1. (benzene)(1,3-cyclohexadiene)ruthenium adsorbed on TiN(111), with a full layer of O in the places of the next N, intact molecule, surface coverage 1.08 nm^-2: rev-vdW-DF2 (remark: an idealized termination; a bond of the surface opens) d_min(Ru_ads-Ti_surf) 2.81 Å